Relaxed structures from a DFT study of Mo(C6H6)2 adsorbed on Mo(321) precovered with 1.2 C6H6 per nm²

They can include metastable forms and reference structures, such as a clean host or a free molecule. Learned potentials proposed many of the starting structures, and made any amorphous part.

A slab (C24H24Mo100), relaxed in rev-vdW-DF2 with the first 45 atoms held:
148
Lattice="13.6343 0 0 -5.9991 12.2436 0 0 0 25" pbc="T T F"
Mo 0 0 6
Mo 2.363 1.36 6
Mo 4.727 2.721 6
Mo 7.09 4.081 6
Mo 9.453 5.442 6
Mo -1.818 6.802 6
Mo 0.545 8.162 6
Mo 2.909 9.523 6
Mo 5.272 10.883 6
Mo 9.271 0.291 6.841
Mo 11.635 1.652 6.841
Mo 0.364 3.012 6.841
Mo 2.727 4.373 6.841
Mo 5.09 5.733 6.841
Mo 7.453 7.093 6.841
Mo -3.818 8.454 6.841
Mo -1.454 9.814 6.841
Mo 0.909 11.175 6.841
Mo 4.908 0.583 7.683
Mo 7.272 1.943 7.683
Mo 9.635 3.304 7.683
Mo -1.636 4.664 7.683
Mo 0.727 6.025 7.683
Mo 3.09 7.385 7.683
Mo 5.454 8.745 7.683
Mo 7.817 10.106 7.683
Mo -3.454 11.466 7.683
Mo 0.545 0.875 8.525
Mo 2.909 2.235 8.525
Mo 5.272 3.595 8.525
Mo 7.635 4.956 8.525
Mo 9.998 6.316 8.525
Mo -1.272 7.677 8.525
Mo 1.091 9.037 8.525
Mo 3.454 10.397 8.525
Mo 5.817 11.758 8.525
Mo 9.817 1.166 9.366
Mo 12.18 2.526 9.366
Mo 0.909 3.887 9.366
Mo 3.272 5.247 9.366
Mo 5.636 6.608 9.366
Mo 7.999 7.968 9.366
Mo -3.272 9.328 9.366
Mo -0.909 10.689 9.366
Mo 1.454 12.049 9.366
Mo 3.069 0.103 10.216
Mo 5.449 1.466 10.21
Mo 7.806 2.836 10.197
Mo 10.194 4.206 10.217
Mo -1.089 5.564 10.241
Mo 1.272 6.914 10.224
Mo 5.991 9.631 10.22
Mo -5.264 11.003 10.211
Mo 3.628 8.273 10.252
Mo 12.38 0.421 11.025
Mo 1.655 9.92 11.031
Mo 1.118 1.784 11.066
Mo 3.466 3.119 11.087
Mo 5.833 4.496 11.057
Mo 8.219 5.856 11.055
Mo -3.05 7.228 11.068
Mo -0.697 8.59 11.094
Mo 4.017 11.306 11.062
Mo 10.344 2.063 11.844
Mo 3.826 6.138 11.831
Mo 8.011 0.703 11.873
Mo -0.887 3.438 11.889
Mo 1.506 4.777 11.914
Mo 6.202 7.492 11.895
Mo 8.582 8.847 11.878
Mo -2.722 10.221 11.918
Mo -0.35 11.565 11.871
Mo 3.644 0.925 12.742
Mo 8.38 3.705 12.718
Mo 6.567 10.495 12.701
Mo 6.008 2.309 12.753
Mo 10.734 5.053 12.826
Mo -0.494 6.426 12.778
Mo 4.222 9.184 12.833
Mo -4.753 11.86 12.828
Mo 1.849 7.787 12.871
Mo 12.816 1.33 13.4
Mo 6.379 5.325 13.468
Mo 8.695 6.805 13.492
Mo -0.217 9.526 13.508
Mo 2.189 10.828 13.495
Mo 4.558 12.13 13.488
Mo 4.009 3.916 13.566
Mo -2.454 7.981 13.598
Mo 1.677 2.537 13.7
Mo 4.427 6.882 14.201
Mo 6.746 8.37 14.242
Mo 6.235 0.282 14.344
Mo 8.555 1.662 14.269
Mo 10.868 2.939 14.271
Mo -0.295 4.287 14.314
Mo 2.048 5.515 14.256
Mo -4.561 9.777 14.263
Mo -2.182 11.165 14.349
C 0.563 0.832 15.126
C 1.596 9.01 15.082
C 3.76 10.219 15.095
C 10.232 6.32 15.21
H 13.07 1.022 15.334
Mo 4.369 1.782 15.315
C -5.154 11.629 15.322
C 10.456 4.856 15.351
C 2.318 7.7 15.357
C 4.497 8.913 15.356
H 9.187 6.612 15.548
H 0.557 8.995 15.514
C 2.338 10.223 15.508
H 4.353 11.086 15.5
H 6.134 4.439 15.62
H 9.513 4.367 15.643
H 7.56 11.118 15.664
C -2.387 7.205 15.767
C 1.327 1.804 15.888
C 6.134 3.369 15.919
H 1.669 7.009 15.946
C 3.673 7.835 15.935
H 5.455 9.112 15.919
C 7.486 2.716 15.967
C -1.964 4.324 16.017
C -3.896 11.193 15.956
C -1.148 6.669 16.184
H -2.69 8.175 16.18
C 7.438 1.302 16.258
C -0.893 5.282 16.3
C 3.047 0.032 16.373
H 0.75 2.593 16.382
H 2.013 10.783 16.39
H 8.227 3.314 16.52
C 2.533 1.388 16.558
H -0.407 7.362 16.594
C 6.093 0.798 16.653
H -3.993 10.416 16.736
H 8.299 0.83 16.761
H 11.532 3.542 16.78
H 3.922 7.393 16.904
C 5.267 3.076 17.022
H -0.093 4.98 16.985
H 0.036 11.996 16.986
H -2.271 11.937 17.162
C 5.235 1.717 17.394
H 2.725 1.879 17.516
H 4.621 3.82 17.495
H 4.645 1.364 18.241

A slab (C24H24Mo100), relaxed in rev-vdW-DF2 with the first 45 atoms held:
148
Lattice="13.6343 0 0 -5.9991 12.2436 0 0 0 25" pbc="T T F"
Mo 0 0 6
Mo 2.363 1.36 6
Mo 4.727 2.721 6
Mo 7.09 4.081 6
Mo 9.453 5.442 6
Mo -1.818 6.802 6
Mo 0.545 8.162 6
Mo 2.909 9.523 6
Mo 5.272 10.883 6
Mo 9.271 0.291 6.841
Mo 11.635 1.652 6.841
Mo 0.364 3.012 6.841
Mo 2.727 4.373 6.841
Mo 5.09 5.733 6.841
Mo 7.453 7.093 6.841
Mo -3.818 8.454 6.841
Mo -1.454 9.814 6.841
Mo 0.909 11.175 6.841
Mo 4.908 0.583 7.683
Mo 7.272 1.943 7.683
Mo 9.635 3.304 7.683
Mo -1.636 4.664 7.683
Mo 0.727 6.025 7.683
Mo 3.09 7.385 7.683
Mo 5.454 8.745 7.683
Mo 7.817 10.106 7.683
Mo -3.454 11.466 7.683
Mo 0.545 0.875 8.525
Mo 2.909 2.235 8.525
Mo 5.272 3.595 8.525
Mo 7.635 4.956 8.525
Mo 9.998 6.316 8.525
Mo -1.272 7.677 8.525
Mo 1.091 9.037 8.525
Mo 3.454 10.397 8.525
Mo 5.817 11.758 8.525
Mo 9.817 1.166 9.366
Mo 12.18 2.526 9.366
Mo 0.909 3.887 9.366
Mo 3.272 5.247 9.366
Mo 5.636 6.608 9.366
Mo 7.999 7.968 9.366
Mo -3.272 9.328 9.366
Mo -0.909 10.689 9.366
Mo 1.454 12.049 9.366
Mo 5.446 1.464 10.228
Mo 7.814 2.833 10.202
Mo 10.184 4.186 10.178
Mo -1.087 5.553 10.201
Mo 1.287 6.921 10.227
Mo 3.633 8.27 10.238
Mo 6.002 9.648 10.222
Mo -5.277 10.997 10.22
Mo 3.078 0.116 10.256
Mo 1.106 1.755 11.031
Mo 8.209 5.864 11.044
Mo 1.648 9.927 11.049
Mo 4.023 11.298 11.035
Mo 12.385 0.416 11.105
Mo 3.48 3.141 11.066
Mo 5.835 4.51 11.069
Mo -3.074 7.222 11.065
Mo -0.702 8.575 11.066
Mo 1.466 4.771 11.845
Mo -2.708 10.24 11.843
Mo 8.025 0.674 11.866
Mo 10.362 2.064 11.893
Mo -0.893 3.415 11.881
Mo 3.852 6.151 11.904
Mo 6.224 7.509 11.904
Mo 8.573 8.893 11.909
Mo -0.349 11.583 11.876
Mo 8.374 3.675 12.68
Mo 10.733 5.023 12.692
Mo 4.212 9.155 12.737
Mo 6.065 2.326 12.755
Mo -0.515 6.366 12.76
Mo 6.539 10.547 12.774
Mo 3.708 1.03 12.857
Mo 1.824 7.789 12.864
Mo -4.7 11.864 12.885
Mo 12.85 1.379 13.5
Mo 1.63 2.655 13.485
Mo 4.012 3.968 13.53
Mo 6.359 5.362 13.54
Mo -0.196 9.425 13.474
Mo 2.227 10.893 13.515
Mo 8.709 6.665 13.599
Mo -2.532 8.033 13.554
Mo 4.549 12.136 13.668
Mo 4.438 6.984 14.242
Mo -4.553 9.618 14.246
Mo -2.106 10.996 14.229
Mo 6.221 0.142 14.318
Mo 8.513 1.64 14.266
Mo 10.904 3 14.281
Mo 2.094 5.566 14.283
Mo 6.69 8.341 14.25
Mo -0.358 4.434 14.417
C 0.995 0.859 15.044
C 3.157 2.066 15.116
Mo -2.451 5.928 15.165
C 0.453 8.048 15.255
C -4.297 11.787 15.325
C 3.877 0.762 15.411
H -0.054 0.836 15.466
C 1.725 2.069 15.5
H 3.74 2.929 15.54
C 8.013 5.648 15.464
H 0.35 9.158 15.461
C 1.787 7.59 15.64
C 3.437 10.991 15.625
H 9.066 3.768 15.737
H 6.995 5.222 15.695
C 8.151 7.089 15.726
H 2.567 8.351 15.753
H 3.751 9.957 15.793
C 9.175 4.846 15.922
C -0.693 7.325 15.894
H -4.984 11.108 15.892
C 2.009 11.289 15.854
C -2.956 11.914 15.943
C 4.474 11.979 15.873
H 4.803 0.967 15.993
C 7.655 0.429 16.237
C 10.058 1.101 16.15
C 0.881 5.36 16.244
H 7.24 7.573 16.19
H 5.452 11.635 16.221
C 1.976 6.34 16.31
C 9.465 7.506 16.258
H 1.382 2.595 16.396
C -0.504 5.958 16.361
H -3.992 8.592 16.388
H 1.462 10.492 16.37
C 8.701 1.396 16.481
H 10.838 1.801 16.503
H -1.237 8.004 16.563
H 6.759 0.568 16.858
H 1.033 4.491 16.896
H -2.752 11.482 16.928
H 8.46 2.307 17.033
C 10 5.258 17.01
H 2.827 6.192 16.98
C 10.212 6.655 17.128
H -0.954 5.708 17.332
H 10.516 4.541 17.651
H -2.732 7.068 17.868

A slab (C24H24Mo100), relaxed in rev-vdW-DF2 with the first 45 atoms held:
148
Lattice="13.6343 0 0 -5.9991 12.2436 0 0 0 25" pbc="T T F"
Mo 0 0 6
Mo 2.363 1.36 6
Mo 4.727 2.721 6
Mo 7.09 4.081 6
Mo 9.453 5.442 6
Mo -1.818 6.802 6
Mo 0.545 8.162 6
Mo 2.909 9.523 6
Mo 5.272 10.883 6
Mo 9.271 0.291 6.841
Mo 11.635 1.652 6.841
Mo 0.364 3.012 6.841
Mo 2.727 4.373 6.841
Mo 5.09 5.733 6.841
Mo 7.453 7.093 6.841
Mo -3.818 8.454 6.841
Mo -1.454 9.814 6.841
Mo 0.909 11.175 6.841
Mo 4.908 0.583 7.683
Mo 7.272 1.943 7.683
Mo 9.635 3.304 7.683
Mo -1.636 4.664 7.683
Mo 0.727 6.025 7.683
Mo 3.09 7.385 7.683
Mo 5.454 8.745 7.683
Mo 7.817 10.106 7.683
Mo -3.454 11.466 7.683
Mo 0.545 0.875 8.525
Mo 2.909 2.235 8.525
Mo 5.272 3.595 8.525
Mo 7.635 4.956 8.525
Mo 9.998 6.316 8.525
Mo -1.272 7.677 8.525
Mo 1.091 9.037 8.525
Mo 3.454 10.397 8.525
Mo 5.817 11.758 8.525
Mo 9.817 1.166 9.366
Mo 12.18 2.526 9.366
Mo 0.909 3.887 9.366
Mo 3.272 5.247 9.366
Mo 5.636 6.608 9.366
Mo 7.999 7.968 9.366
Mo -3.272 9.328 9.366
Mo -0.909 10.689 9.366
Mo 1.454 12.049 9.366
Mo 3.086 0.105 10.23
Mo 5.429 1.46 10.245
Mo 7.804 2.829 10.203
Mo 10.179 4.191 10.163
Mo -1.082 5.549 10.2
Mo 1.277 6.92 10.218
Mo 3.654 8.284 10.22
Mo -5.284 10.996 10.233
Mo 6.005 9.648 10.255
Mo 8.21 5.862 11.031
Mo 4.028 11.287 11.024
Mo 12.388 0.439 11.089
Mo 1.122 1.784 11.076
Mo 3.474 3.132 11.059
Mo 5.804 4.494 11.06
Mo -3.058 7.223 11.07
Mo -0.701 8.571 11.082
Mo 1.664 9.938 11.075
Mo 8.006 0.683 11.883
Mo 10.384 2.083 11.867
Mo -0.907 3.416 11.899
Mo 1.468 4.764 11.864
Mo 3.837 6.175 11.87
Mo 6.22 7.495 11.867
Mo 8.586 8.861 11.933
Mo -2.686 10.214 11.872
Mo -0.365 11.554 11.87
Mo 8.361 3.663 12.635
Mo 10.74 5.027 12.661
Mo 1.858 7.776 12.749
Mo 6.023 2.319 12.762
Mo -0.54 6.357 12.778
Mo -4.683 11.861 12.754
Mo 3.611 0.983 12.876
Mo 4.242 9.197 12.878
Mo 6.61 10.57 12.872
Mo 12.939 1.333 13.526
Mo 1.589 2.704 13.495
Mo 6.368 5.348 13.46
Mo 2.127 10.831 13.484
Mo 4.53 12.237 13.491
Mo 4.009 3.953 13.573
Mo 8.755 6.653 13.588
Mo -2.5 8.016 13.603
Mo -0.148 9.313 13.581
Mo 8.513 1.524 14.204
Mo 4.408 6.917 14.216
Mo -4.487 9.731 14.238
Mo -2.201 11.018 14.242
Mo 6.211 0.144 14.312
Mo 10.772 3.11 14.272
Mo 2.042 5.662 14.272
Mo 6.778 8.228 14.305
Mo -0.353 4.441 14.442
C 3.94 10.45 15.042
C 3.382 2.167 15.125
C 6.099 11.659 15.073
Mo -2.536 5.788 15.239
C 8.051 5.337 15.299
C 4.658 9.14 15.344
C 6.831 10.345 15.35
C 3.426 0.697 15.384
H 12.696 0.275 15.493
C 4.598 2.958 15.451
H 9.114 3.397 15.511
H 7.029 4.885 15.493
H 2.896 10.455 15.475
C 4.675 11.664 15.501
H 2.444 2.593 15.574
H 2.435 0.314 15.682
C 5.845 2.171 15.704
C 9.248 4.521 15.712
C 8.143 6.742 15.72
C -0.075 8.305 15.794
C 1.297 7.972 15.895
H 4.008 8.466 15.942
H 7.782 10.562 15.909
H 6.714 2.777 15.994
H 2.005 8.798 15.963
C 5.995 9.292 15.958
H -0.308 9.354 16.041
C 4.565 0.114 16.11
H 7.171 7.148 16.119
H 4.453 3.747 16.208
C 0.797 5.538 16.237
C 1.77 6.665 16.219
C -1.043 7.313 16.269
C 5.738 0.898 16.352
C 9.375 7.108 16.435
H 4.357 12.194 16.405
C -0.625 5.949 16.511
H 9.552 8.174 16.626
H 2.666 6.592 16.848
H -1.633 11.514 16.785
H 1.117 4.701 16.873
C 9.929 4.803 16.956
H -1.752 7.748 16.976
H 6.175 8.959 16.986
H 6.504 0.55 17.052
C 10.031 6.17 17.281
H -1.024 5.472 17.415
H 10.39 4.021 17.562
H -2.983 6.497 18.119

A slab (C24H24Mo100), relaxed in rev-vdW-DF2 with the first 45 atoms held:
148
Lattice="13.6343 0 0 -5.9991 12.2436 0 0 0 25" pbc="T T F"
Mo 0 0 6
Mo 2.363 1.36 6
Mo 4.727 2.721 6
Mo 7.09 4.081 6
Mo 9.453 5.442 6
Mo -1.818 6.802 6
Mo 0.545 8.162 6
Mo 2.909 9.523 6
Mo 5.272 10.883 6
Mo 9.271 0.291 6.841
Mo 11.635 1.652 6.841
Mo 0.364 3.012 6.841
Mo 2.727 4.373 6.841
Mo 5.09 5.733 6.841
Mo 7.453 7.093 6.841
Mo -3.818 8.454 6.841
Mo -1.454 9.814 6.841
Mo 0.909 11.175 6.841
Mo 4.908 0.583 7.683
Mo 7.272 1.943 7.683
Mo 9.635 3.304 7.683
Mo -1.636 4.664 7.683
Mo 0.727 6.025 7.683
Mo 3.09 7.385 7.683
Mo 5.454 8.745 7.683
Mo 7.817 10.106 7.683
Mo -3.454 11.466 7.683
Mo 0.545 0.875 8.525
Mo 2.909 2.235 8.525
Mo 5.272 3.595 8.525
Mo 7.635 4.956 8.525
Mo 9.998 6.316 8.525
Mo -1.272 7.677 8.525
Mo 1.091 9.037 8.525
Mo 3.454 10.397 8.525
Mo 5.817 11.758 8.525
Mo 9.817 1.166 9.366
Mo 12.18 2.526 9.366
Mo 0.909 3.887 9.366
Mo 3.272 5.247 9.366
Mo 5.636 6.608 9.366
Mo 7.999 7.968 9.366
Mo -3.272 9.328 9.366
Mo -0.909 10.689 9.366
Mo 1.454 12.049 9.366
Mo 3.07 0.115 10.215
Mo 5.454 1.466 10.218
Mo 7.821 2.839 10.208
Mo 10.196 4.209 10.221
Mo 1.258 6.911 10.232
Mo 3.632 8.267 10.226
Mo 5.993 9.63 10.213
Mo -5.266 10.999 10.213
Mo -1.086 5.57 10.256
Mo 12.385 0.408 11.016
Mo -3.067 7.22 11.021
Mo 4.023 11.307 11.037
Mo 1.124 1.78 11.073
Mo 3.475 3.134 11.101
Mo 5.837 4.495 11.068
Mo 8.221 5.856 11.056
Mo -0.703 8.598 11.079
Mo 1.658 9.938 11.065
Mo -0.875 3.427 11.849
Mo 8.008 0.698 11.886
Mo 10.357 2.078 11.863
Mo 1.515 4.771 11.942
Mo 3.836 6.149 11.875
Mo 6.163 7.472 11.857
Mo 8.524 8.844 11.889
Mo -2.73 10.23 11.895
Mo -0.354 11.571 11.872
Mo 8.383 3.717 12.746
Mo 6.529 10.483 12.723
Mo 3.659 0.922 12.754
Mo 6.021 2.318 12.759
Mo 1.895 7.768 12.764
Mo 4.181 9.148 12.755
Mo -4.758 11.841 12.832
Mo 10.76 5.083 12.85
Mo -0.486 6.487 12.852
Mo 12.792 1.313 13.418
Mo 6.376 5.347 13.444
Mo 4.506 12.12 13.444
Mo 8.672 6.751 13.459
Mo -2.527 8.093 13.475
Mo -0.156 9.495 13.514
Mo 2.205 10.806 13.463
Mo 4.029 3.945 13.575
Mo 1.716 2.515 13.682
Mo 10.867 2.824 14.249
Mo -0.298 4.179 14.223
Mo 6.267 0.24 14.344
Mo 8.578 1.629 14.301
Mo 2.037 5.591 14.25
Mo -4.552 9.746 14.279
Mo -2.184 11.169 14.339
Mo 4.431 6.985 14.365
Mo 6.701 8.372 14.39
C 0.591 0.832 15.116
C 10.449 6.306 15.063
C -1.018 7.508 15.133
H 13.1 1.036 15.335
Mo 4.409 1.76 15.318
C 11.158 4.996 15.332
C -5.137 11.63 15.298
C -0.293 6.2 15.415
H 9.398 6.284 15.472
C -2.451 7.519 15.507
H -0.433 8.373 15.542
H 6.076 4.364 15.608
H 3.757 9.86 15.647
H 7.569 11.124 15.61
C 1.361 1.792 15.882
C 6.114 3.315 15.944
H 10.49 4.295 15.898
C -1.134 5.112 15.936
C 4.389 9.011 15.927
C -3.889 11.175 15.94
C 7.478 2.699 15.987
H 0.64 6.387 16.001
C 3.071 0.005 16.349
C 7.478 1.304 16.312
C 5.747 9.31 16.329
H 0.792 2.591 16.369
H 8.263 3.344 16.409
C 5.988 6.898 16.435
C 3.734 7.82 16.392
H -2.807 8.088 16.373
C 2.565 1.367 16.544
H 6.638 6.038 16.604
C 4.562 6.702 16.64
H 2.662 7.823 16.59
H 6.021 10.34 16.562
C 6.138 0.754 16.658
C 6.576 8.212 16.652
H -3.995 10.405 16.728
H 8.342 0.849 16.819
H -0.913 4.643 16.901
H 0.106 11.94 16.959
C 5.268 3.002 17.065
H 4.179 5.774 17.062
H -2.257 11.899 17.141
H 7.529 8.317 17.172
C 5.26 1.639 17.412
H 2.754 1.843 17.51
H 4.62 3.723 17.571
H 4.667 1.26 18.245

A slab (C24H24Mo100), relaxed in rev-vdW-DF2 with the first 45 atoms held:
148
Lattice="13.6343 0 0 -5.9991 12.2436 0 0 0 25" pbc="T T F"
Mo 0 0 6
Mo 2.363 1.36 6
Mo 4.727 2.721 6
Mo 7.09 4.081 6
Mo 9.453 5.442 6
Mo -1.818 6.802 6
Mo 0.545 8.162 6
Mo 2.909 9.523 6
Mo 5.272 10.883 6
Mo 9.271 0.291 6.841
Mo 11.635 1.652 6.841
Mo 0.364 3.012 6.841
Mo 2.727 4.373 6.841
Mo 5.09 5.733 6.841
Mo 7.453 7.093 6.841
Mo -3.818 8.454 6.841
Mo -1.454 9.814 6.841
Mo 0.909 11.175 6.841
Mo 4.908 0.583 7.683
Mo 7.272 1.943 7.683
Mo 9.635 3.304 7.683
Mo -1.636 4.664 7.683
Mo 0.727 6.025 7.683
Mo 3.09 7.385 7.683
Mo 5.454 8.745 7.683
Mo 7.817 10.106 7.683
Mo -3.454 11.466 7.683
Mo 0.545 0.875 8.525
Mo 2.909 2.235 8.525
Mo 5.272 3.595 8.525
Mo 7.635 4.956 8.525
Mo 9.998 6.316 8.525
Mo -1.272 7.677 8.525
Mo 1.091 9.037 8.525
Mo 3.454 10.397 8.525
Mo 5.817 11.758 8.525
Mo 9.817 1.166 9.366
Mo 12.18 2.526 9.366
Mo 0.909 3.887 9.366
Mo 3.272 5.247 9.366
Mo 5.636 6.608 9.366
Mo 7.999 7.968 9.366
Mo -3.272 9.328 9.366
Mo -0.909 10.689 9.366
Mo 1.454 12.049 9.366
Mo 3.077 0.106 10.234
Mo 5.446 1.46 10.217
Mo 7.805 2.831 10.184
Mo 10.18 4.196 10.199
Mo -1.088 5.56 10.208
Mo 1.285 6.919 10.222
Mo 3.65 8.286 10.217
Mo 5.997 9.642 10.223
Mo -5.277 10.996 10.258
Mo 12.381 0.408 11.036
Mo 3.468 3.132 11.037
Mo 5.827 4.494 11.027
Mo 1.119 1.787 11.074
Mo 8.184 5.854 11.075
Mo -3.062 7.225 11.062
Mo -0.686 8.58 11.051
Mo 1.667 9.944 11.085
Mo 4.032 11.302 11.085
Mo 10.369 2.049 11.847
Mo 8.549 8.877 11.836
Mo 7.999 0.708 11.894
Mo -0.904 3.447 11.894
Mo 1.45 4.765 11.894
Mo 3.847 6.119 11.876
Mo 6.207 7.516 11.928
Mo -2.684 10.198 11.902
Mo -0.351 11.568 11.874
Mo 5.992 2.311 12.727
Mo 8.328 3.663 12.685
Mo 10.721 5.05 12.75
Mo 1.862 7.745 12.74
Mo 3.68 1.012 12.755
Mo -0.505 6.424 12.764
Mo 4.206 9.153 12.785
Mo -4.668 11.911 12.848
Mo 6.574 10.521 12.874
Mo -2.547 8.068 13.437
Mo 12.903 1.333 13.475
Mo 1.626 2.616 13.491
Mo 4.001 4.039 13.521
Mo 8.756 6.703 13.531
Mo 4.495 12.216 13.49
Mo -0.148 9.423 13.613
Mo 2.205 10.797 13.554
Mo 6.409 5.243 13.681
Mo 8.512 1.641 14.238
Mo -4.505 9.632 14.222
Mo 6.191 0.194 14.296
Mo 10.84 3.031 14.309
Mo -0.438 4.39 14.333
Mo 2.054 5.544 14.306
Mo 4.362 7.066 14.281
Mo 6.742 8.221 14.294
Mo -2.19 11.095 14.292
C 0.776 0.721 15.124
C 6.271 11.713 15.059
Mo 8.872 4.663 15.162
C 7.012 10.418 15.336
C -4.47 11.664 15.356
C 12.985 0.695 15.495
H 5.227 11.664 15.484
H 1.349 1.585 15.554
C 5.231 4.137 15.572
C 1.459 9.733 15.636
H -2.886 7.136 15.747
H 2.348 9.098 15.665
H 5.484 3.089 15.757
C 3.809 4.485 15.84
C 0.187 9.071 15.818
C 6.33 5.084 15.85
H 6.343 9.727 15.908
C 8.356 10.569 15.943
H -3.523 11.885 15.91
C -1.624 5.34 16.025
C -2.929 6.065 16.012
H 0.166 8.002 16.032
C 1.604 11.131 15.999
C 5.912 6.494 16.061
C -0.972 9.874 16.06
C 3.499 5.87 16.248
H 3.245 3.69 16.341
C -1.738 3.92 16.277
C -0.858 11.319 16.291
H 2.595 11.48 16.299
H 12.616 1.259 16.357
H 6.713 7.164 16.442
H -1.857 9.356 16.443
C 0.472 11.905 16.422
H 7.127 4.686 16.534
H -0.811 5.893 16.528
C 4.566 6.806 16.482
C 10.512 3.437 16.595
H -0.92 3.397 16.796
H 2.567 6.047 16.81
H 10.432 2.388 16.908
H 8.569 10.184 16.946
H -1.623 11.784 16.922
C 9.743 5.725 17.013
H 4.369 7.738 17.017
H 6.616 0.511 17.094
C 9.606 4.343 17.289
H 9.106 6.472 17.493
H 8.936 3.969 18.066

A slab (C24H24Mo100), relaxed in rev-vdW-DF2 with the first 45 atoms held:
148
Lattice="13.6343 0 0 -5.9991 12.2436 0 0 0 30" pbc="T T F"
Mo 0 0 6
Mo 2.363 1.36 6
Mo 4.727 2.721 6
Mo 7.09 4.081 6
Mo 9.453 5.442 6
Mo -1.818 6.802 6
Mo 0.545 8.162 6
Mo 2.909 9.523 6
Mo 5.272 10.883 6
Mo 9.271 0.291 6.841
Mo 11.635 1.652 6.841
Mo 0.364 3.012 6.841
Mo 2.727 4.373 6.841
Mo 5.09 5.733 6.841
Mo 7.453 7.093 6.841
Mo -3.818 8.454 6.841
Mo -1.454 9.814 6.841
Mo 0.909 11.175 6.841
Mo 4.908 0.583 7.683
Mo 7.272 1.943 7.683
Mo 9.635 3.304 7.683
Mo -1.636 4.664 7.683
Mo 0.727 6.025 7.683
Mo 3.09 7.385 7.683
Mo 5.454 8.745 7.683
Mo 7.817 10.106 7.683
Mo -3.454 11.466 7.683
Mo 0.545 0.875 8.525
Mo 2.909 2.235 8.525
Mo 5.272 3.595 8.525
Mo 7.635 4.956 8.525
Mo 9.998 6.316 8.525
Mo -1.272 7.677 8.525
Mo 1.091 9.037 8.525
Mo 3.454 10.397 8.525
Mo 5.817 11.758 8.525
Mo 9.817 1.166 9.366
Mo 12.18 2.526 9.366
Mo 0.909 3.887 9.366
Mo 3.272 5.247 9.366
Mo 5.636 6.608 9.366
Mo 7.999 7.968 9.366
Mo -3.272 9.328 9.366
Mo -0.909 10.689 9.366
Mo 1.454 12.049 9.366
Mo 3.093 0.116 10.218
Mo 5.463 1.471 10.221
Mo 7.824 2.842 10.206
Mo 10.181 4.196 10.218
Mo -1.089 5.557 10.215
Mo 1.281 6.911 10.217
Mo 3.645 8.278 10.211
Mo 6.003 9.643 10.215
Mo -5.272 10.999 10.218
Mo 3.475 3.125 11.037
Mo 5.843 4.494 11.042
Mo 1.667 9.93 11.037
Mo 4.025 11.299 11.042
Mo 12.372 0.419 11.093
Mo 1.118 1.777 11.07
Mo 8.197 5.865 11.088
Mo -3.063 7.222 11.067
Mo -0.699 8.577 11.07
Mo 8.023 0.685 11.869
Mo 10.376 2.07 11.936
Mo -0.893 3.44 11.905
Mo 1.46 4.772 11.881
Mo 3.837 6.118 11.86
Mo 6.202 7.513 11.93
Mo 8.57 8.883 11.912
Mo -2.71 10.242 11.903
Mo -0.357 11.564 11.876
Mo 6.021 2.324 12.72
Mo 1.84 7.791 12.749
Mo 4.204 9.153 12.739
Mo 3.671 0.996 12.764
Mo 8.352 3.74 12.785
Mo 10.752 5.064 12.798
Mo -0.508 6.418 12.779
Mo 6.546 10.517 12.807
Mo -4.715 11.87 12.779
Mo 12.906 1.268 13.482
Mo 1.598 2.619 13.462
Mo 4.001 4.048 13.525
Mo 8.737 6.708 13.483
Mo -2.57 8.039 13.488
Mo -0.223 9.407 13.454
Mo 2.187 10.86 13.537
Mo 4.528 12.094 13.637
Mo 6.344 5.291 13.65
Mo 8.481 1.695 14.25
Mo 4.307 7.102 14.231
Mo -4.523 9.695 14.235
Mo -2.151 11.066 14.234
Mo 6.198 0.089 14.289
Mo 10.951 2.886 14.254
Mo -0.325 4.268 14.255
Mo 2.012 5.561 14.299
Mo 6.782 8.321 14.258
C 5.179 4.277 15.646
C 3.359 11.134 15.642
H 5.463 3.239 15.842
C 3.742 4.592 15.846
C 1.912 11.432 15.837
C 6.212 5.273 15.875
H 3.653 10.106 15.864
C 4.375 12.145 15.874
C 9.944 1.279 16.127
C 5.799 6.658 16.104
C 7.553 0.583 16.205
C 3.399 5.991 16.197
H 7.186 4.947 16.25
H 5.351 11.824 16.254
H 3.18 3.801 16.355
C 4.44 6.96 16.442
H 1.367 10.633 16.352
C 8.582 1.557 16.474
H 10.716 1.979 16.507
H 6.579 7.355 16.475
H 6.592 0.745 16.723
H 2.449 6.175 16.727
H 8.321 2.507 16.947
H 4.195 7.909 16.923
H 1.13 9.527 18.567
H 3.088 11.108 18.572
C 2.114 9.179 18.89
C 3.22 10.074 18.896
H 1.432 7.15 19.318
C 2.284 7.832 19.316
C 4.496 9.62 19.329
H 5.344 10.308 19.337
C 3.559 7.381 19.753
C 4.665 8.275 19.761
H 3.689 6.348 20.082
H 5.643 7.93 20.102
Mo 2.989 9.207 20.997
H 1.452 11.751 21.763
H 0.141 9.629 22.062
C 1.94 10.86 22.162
C 1.198 9.659 22.33
H 3.896 11.81 22.344
C 3.323 10.893 22.49
C 1.839 8.491 22.827
H 1.274 7.564 22.937
C 3.963 9.726 22.992
C 3.221 8.526 23.16
H 5.027 9.748 23.233
H 3.716 7.625 23.528
